Simulation summary

Q: What does PBEsol give for Ca<sub>2</sub>Zn<sub>3</sub>La intermetallic [P4/mmm]?
A: The density of states within about 0.2 eV of the Fermi level is 0.816 states/eV per atom, the Drude plasma energy (mean over directions) is 3.970 eV, the Drude plasma energy (in the basal plane) is 4.333 eV, the Drude plasma energy (along c) is 3.119 eV, the resistivity times mean free path, ρλ (mean over directions) is 14.49 10⁻¹⁶ Ω m² and the resistivity times mean free path, ρλ (in the basal plane) is 12.22 10⁻¹⁶ Ω m².

Task: estimate the r²SCAN result for hafnium tantalum nitride (Hf<sub>3</sub>TaN<sub>4</sub>) [P4/mmm] (keeping the Hf<sub>3</sub>ZrN<sub>4</sub> lattice).
Answer: density of states within about 0.2 eV of the Fermi level 0.300 states/eV per atom